Computed values

bixbyite In2O3, N_O–V_In, charge 0, spin 1, on the In site with 6 O at a mean 2.19 Å, about C1 symmetry, nucleus: In with 5 O at 2.12 to 2.16 Å, 3.42 Å from the atom with the most spin by PBEsol on HSE06 geometries => CQ(¹¹⁵In) 238 MHz, spin-up minus spin-down electron count in the atom's Voronoi cell 0.014 electrons
interstitial H in amorphous In-Si oxide (In:Si = 5:1), 155-atom sample no. 3 by HSE06 (relaxed in HSE06) + transition-state theory with r²SCAN prefactors (remark: a learned potential made the glass; the activation energy is too high, to judge by measurements on In-Ga-Zn oxides) => Ea of defect diffusion in charge state +1, 100–400 °C 1.46 eV, log10 of the diffusion pre-exponential factor D0 in cm²/s, charge state +1, 100 to 400 °C -1.0
adsorbed cyclo[C(CH3)(SiI3)CHCHCHCH] on Si-terminated ZrSi2(021) (lattice setting c < a < b) by optB88-vdW//rev-vdW-DF2 (remark: the same calculation in rev-vdW-DF2 missed its lab check) => surface binding energy of the adsorbate, Eb (negative if bound) -1.31 eV, formation energy relative to CH4(g), SiH4(g), HI(g) and H2(g) 2.97 eV
tin-doped GaSb (F-43m) with a dopant concentration of 5.5×10²⁰ atoms/cm³ (3.12% of the gallium replaced), non-SOC calculation, ordered array of charge-neutral dopants, undoped r2SCAN+rVV10 cell parameters by TASK on r²SCAN geometries (remark: the same calculation in HSE06 missed its lab check) => absorption-edge blueshift of the pristine host in the rigid-band approximation (RBA) at equivalent electron doping 0.606 eV, optical effective mass of the undoped host in the rigid-band approximation at the same electron concentration 0.176 m0, unscreened plasma energy of the undoped host in the rigid-band approximation at the same electron concentration 2.08 eV